Calculated properties

1. c-CH2CH2CH2CHCH/Rh(100): rev-vdW-DF2 (remark: this method missed its lab check) chemisorption or physisorption energy (negative if bound) -1.59 eV, formation energy referenced to gas-phase CH4 and H2 3.22 eV
2. H2O(ads) on NiSi2(111) with Si termination and a precoverage of 15.6 Si/nm², 1.15 nm² cell: optB88-vdW//rev-vdW-DF2 (remark: the same calculation in rev-vdW-DF2 missed its lab check on clean surfaces) chemisorption or physisorption energy (negative if bound) -0.21 eV